Within HSE06 on r2SCAN geometries, an In atom (neighbours O at 2.05, 2.07, 2.11 and 2.20 Å; H at 2.07 Å; nearest metal Zn at 3.05 Å; 2.07 Å from the defect) at interstitial H (charge 0; as H on metal; nearest metals Zn at 1.7 Å, In at 2.1 Å, In at 2.4 Å, In at 3.0 Å and In at 3.3 Å) in a-InZnO (In:Zn = 1:1) (remark: a learned potential made the glass; the structure isn't a minimum in HSE06; this method's Ga and In couplings were 30 to 70% too small in two measured radicals; the isotropic part lacks core polarization; this form is never the stable one in HSE06) is found to have an isotropic ¹¹⁵In HFCC of -192 MHz, an A_min(¹¹⁵In) (hyperfine principal value of smallest magnitude) of -170 MHz, a second-strongest principal hyperfine coupling to the indium-115 nucleus of -201 MHz and a ¹¹⁵In hyperfine interaction along the principal axis of strongest coupling of -204 MHz. C3F3 → CF2 + C2F (gas phase) (parent molecule: trifluoropropargyl radical) was studied in PBE0-D3(BJ)//ωB97X-D3(BJ) (remark: not checked against measurements), where its bond cleavage energy at 0 K equals 4.45 eV. rock salt-type AlN:Sc (33.3% of cations) (fully relaxed Al32Sc16N48 supercell, one special quasi-random structure) was studied in LDA (remark: the same calculation in r2SCAN+rVV10 missed its lab check), where its E − Ewz equals -47.2 meV per formula unit. Within B3LYP-D4/C-PCM, the breaking of the Si-Ge bond in a cluster model of SiGe, Si(GeH3)(OH)2-GeH3, by HF with H3O⁺ participation in the aqueous phase (microsolvated by 3 additional H2O, c(preassociated etchant) = 1 mol/L, associative path) (remark: this method missed its lab check; ωB97M-V's barriers for Ge and SiGe are far above those from measured etch rates) is found to have a G(top) − G(bottom) at 25 °C for the two points that set the ωB97M-V barrier of 81.4 kJ mol⁻¹. The O atom (of those within 4 Å) whose 1s level changes most at an O vacancy holding one H (charge -1; with two electrons trapped on metals) in a-InGaO (In:Ga = 1:2) was studied in HSE06 ΔSCF on r2SCAN geometries (remark: not checked against measurements; a learned potential made the glass; some sites may ionize in a larger cell; most sites are probably less stable than at charge +1), where its O 1s binding energy shift scatter (1σ, 5 sites) equals 0.46 eV. The reaction La-O + NH3 → La-NH2 + H-O of one molecule with one La-O bond in LaAlO3 (amorphous) (at one 2.37 Å bond picked for a low product, with the attacked La bonded to 6 O, and the leaving O to 4 La at angles of 96°, 115° and 138° to the bond) was studied in transition-state theory on r2SCAN+rVV10 (remark: not checked against measurements; a learned potential made the glass; other bonds change too; may be several orders of magnitude too high; the search is unsure in glasses with a metal; includes the molecule's move from another atom, where it may react more easily; the attacked bond doesn't fully break; no tunnelling or back reaction), where its base-10 logarithm of the unimolecular rate constant in s⁻¹ for reaction of the pre-reactive complex at 25 °C equals -15.0. Within transition-state theory on optB88-vdW//r2SCAN+rVV10, the reaction hexyne → C6H9* + H* (by C-H scission, with the H going to the surface's N; hexyne = 3-hexyne) on clean (100)-oriented TiN surface (cell footprint 1.16 nm², gas pressure set to 10 Pa) (remark: r2SCAN+rVV10 missed its lab check on sticking probabilities; the product can fall back, so it assumes a further step that takes 1 s; with estimated vibrations) is found to have a log₁₀ of the net reaction rate per surface site (s⁻¹) at 150 °C, side reactions ignored of -9.7, a log₁₀ of the net reaction rate per surface site (s⁻¹) at 250 °C, side reactions ignored of -10.4, a log₁₀ of the net reaction rate per surface site (s⁻¹) at 350 °C, side reactions ignored of -10.9 and a log₁₀ of the net reaction rate per surface site (s⁻¹) at 450 °C, side reactions ignored of -11.1. An O atom (neighbours Zn at 2.00 Å (which has 4 O), In at 2.17 Å (5 O), In at 2.27 Å (5 O), In at 2.28 Å (5 O); 2.82 Å from the defect) at an O vacancy (charge +2; the missing O was bonded to 1 In, 1 Ga and 2 Zn; nearest metals Zn at 1.8 Å, In at 2.3 Å, Zn at 2.5 Å, Zn at 3.0 Å and Ga at 3.1 Å) in a-InGaZnO (In:Ga:Zn = 1:1:2) was studied in r2SCAN (remark: such values missed their lab check; a learned potential made the glass; includes a lasting rearrangement of the glass), where its electric quadrupole coupling constant C_Q of the O-17 nucleus equals -2.83 MHz and its quadrupolar asymmetry parameter ηQ equals 0.76. The reaction O-HfCl3* + HCOOH → O-HfCl2(O2CH)* + HCl (co-reactant's ligand exchange; following O-H* + HfCl4 → O-HfCl3* + HCl; the grafted Hf is bonded to one O and one OH of the surface) on α-cristobalite SiO2(101) with 4.9 single Si-OH groups per nm² (surface cell area 1.63 nm²) was studied in r2SCAN+rVV10, where its bond distance of the new Hf-O bond in the product state equals 1.98 Å. Within r2SCAN, the Σ49 (853)[-111] symmetric tilt grain boundary in diamond-cubic Si (remark: not checked against measurements; a lower structure may exist; may depend on the cell's size) is found to have a W_sep (to plain, relaxed crystal faces) of 2.42 J/m^2. Re on Zn's site in ZnTe [F-43m] was studied in DD-RSH-CAM (remark: spin-orbit coupling matters here, and is left out; less sure for a partly filled d or f shell; a charge may not be stable), where its (+2/+1) level relative to the valence band maximum equals 0.15 eV, its (+2/+1) level's depth below the conduction band minimum equals 2.66 eV, its (0/−1) level relative to the valence band maximum equals 2.33 eV, its (0/−1) level's depth below the conduction band minimum equals 0.48 eV, its (−1/−2) level relative to the valence band maximum equals 2.40 eV and its (−1/−2) level's depth below the conduction band minimum equals 0.41 eV. Mo growth on Mo(321) by thermal ALD with alternating Mo(N(CH3)2)4 and O2 pulses (doses: 10 Pa for 2 s then 100 Pa for 10 s, with 5 s purges) was studied in a mean-field microkinetic model on r2SCAN+rVV10//rev-vdW-DF2 (worse than guessing on published processes) (remark: this model missed its lab check; every site acts as a step edge in the model; the model has no sink for the precursor's carbon, so any that stays limits growth; saturation is unsure, as dense layers rebuild the surface), where its ALD window lower temperature limit, 50–400 °C scan equals 400 °C. Within r2SCAN+rVV10, the etch step (*Ge)(*GeCl)(*Si)SiCl + HCl(g) → (*Ge)(*Si)SiCl2 + *GeHCl (HCl breaking the Si-Ge dimer bond) on Si0.5Ge0.5(100) (2×1) reconstruction with one Cl on each atom of the dimers (surface unit cell of 1.22 nm²) (remark: one random arrangement of the alloy) is found to have a Si-Cl distance of the newly formed bond in the product of 2.05 Å and a Ge-H distance of the newly formed bond in the product of 1.57 Å. Within RPBE + transition-state theory with r2SCAN vibrations, ZrSi2 (zirconium silicide) [Cmcm] (Zr-rich by 0.2 at.%) (remark: the same calculation in r2SCAN missed its lab check on diffusion in compounds; a lower path may exist) is found to have an Ea(Si, ∥ c, 300 °C) for net transport, non-tracer of 0.34 eV, a log10 D_Si (cm²/s) at 100 °C, ∥ c, net transport, not tracer of -9.4, a log10 D_Si (cm²/s) at 300 °C, ∥ c, net transport, not tracer of -7.8 and a log10 D_Si (cm²/s) at 400 °C, ∥ c, net transport, not tracer of -7.4. Sulfur substituting for oxygen (SO) in monoclinic HfO2 (3-fold Hf-coordinated O site, mean distance 2.08 Å, total magnetic moment 0 μB for q = +2 and 1 μB for q = +1) was studied in HISS (remark: it has rearranged away from the named sites; a lower electronic state was found; one charge is never the lowest (negative U); such values missed their lab check), where its vertical emission energy for radiative capture of an electron by the defect in charge state +2 equals 1.03 eV and its E_abs for electron photoemission to the conduction band from q = +1 (vertical) equals 6.16 eV. CH4/graphene (freestanding) (adsorbed as the whole molecule, 0.77 per square nanometre) was studied in r2SCAN+rVV10, where its shortest adsorbate-surface C···C contact (non-bonded) equals 3.34 Å and its largest Δd(C-H) on adsorption equals 0.002 Å. the gas-phase ion-pair formation e⁻ + WO2(OH)(OtBu) → WO2(OtBu)⁺ + OH⁻ + e⁻ was studied in r2SCAN-D4//ωB97X-D3(BJ) (remark: not checked against measurements), where its minimum energy thermochemically required for the reaction at 0 K equals 11.82 eV. Within r2SCAN+rVV10//rev-vdW-DF2, the deposition of WSi2(s) from WF6(g) and 10 SiH3Cl(g), releasing 5 SiCl2(g), 3 SiF2(g) and 15 H2(g) (remark: this method missed its lab check, putting depositions too far uphill) is found to have a ΔE_rxn (electronic) of 7.34 eV, a reaction free energy at 200 °C with each gas at 1 bar of -0.71 eV, a reaction free energy at 300 °C with each gas at 1 bar of -2.21 eV and a reaction free energy at 400 °C with each gas at 1 bar of -3.71 eV. Within B3LYP-D4/C-PCM with no outer waters, [Pb(NH3)5]2+ in water (roughly square pyramidal, singlet) is found to have a bond distance d(N–H) for the H with the most positive atomic charge of 1.023 Å, a zero-point energy of 483.6 kJ mol⁻¹ and a CN(Pb) of 5. An O atom (bonded to 2 In, 1 Ga and 1 Zn; 3.85 Å from the defect) at interstitial H (charge -1; as a hydroxyl; nearest metals Zn at 2.1 Å, In at 2.4 Å, Zn at 2.5 Å, Zn at 2.6 Å and Zn at 2.9 Å) in a-InGaZnO (In:Ga:Zn = 5:1:6) was studied in r2SCAN (remark: not checked against measurements; a learned potential made the glass; the structure isn't a minimum in HSE06; it may ionize in a larger cell; metals trap two of the electrons, and in HSE06 such forms are almost never as stable as charge +1; includes a lasting rearrangement of the glass; without the cell's charged background, about 0.2 eV higher per unit of positive charge; with the core hole its sign may differ), where its initial-state contribution to the O 1s binding energy shift from the average over O atoms in the defect-free film equals 0.01 eV and its O 1s binding energy shift in the initial-state approximation, relative to the same atom without the defect equals -0.08 eV. a Si dangling bond (backed by three N) with added O near the interface of SiO2 on Si3N4 (depth in a-Si3N4 = 2.0 Å, relative to interface 1) was studied in TASK (remark: one site in one model; shallow levels aren't counted; a lower structure may be missing; the defect moves or rebonds away from this site), where its equilibrium trap charge state with EF at Ev of a-Si3N4 equals 0.00 e and its q at EF = E_CBM of amorphous Si3N4 equals -1 e. Within r2SCAN-D4//ωB97X-D3(BJ), the gas-phase formation of HfHI3 and BH2I from HfI4 and BH3 via ligand exchange (remark: not checked against measurements) is found to have a ΔH of reaction at 298 K of 114.0 kJ mol⁻¹. an unsupported (11-20) slab of corundum-type α-Al2O3 (space group R-3c) containing 6 cation layers (Miller indices referred to a 4.8 × 4.8 × 13.0 Å cell, NH substituted for O, 2 per 36 Å² surface cell on each side) was studied in r2SCAN+rVV10 (remark: not checked against measurements), where its mean cation q_Bader (cation layer 1 from the surface, two-face average) equals 2.47 e, its mean cation q_Bader (cation layer 2 from the surface, two-face average) equals 2.51 e and its mean cation q_Bader (cation layer 3 from the surface, two-face average) equals 2.52 e. A C atom (in C5H5; bonded to H and 2 C, and to Ir of the surface; C-C 1.49 Å, C-surface Ir 2.11 Å) of the adsorbed product of the step RuCp2 → Ru(C5H5)* + C5H5* on bare (111)-oriented iridium surface (areal coverage of 0.98 per square nanometer) was studied in RPBE ΔSCF on r2SCAN+rVV10 geometries (remark: its lab check passed, but had no case like this; the product may have lower forms), where its C 1s binding energy (referenced to the Fermi level, calibrated to one measured line) equals 283.98 eV.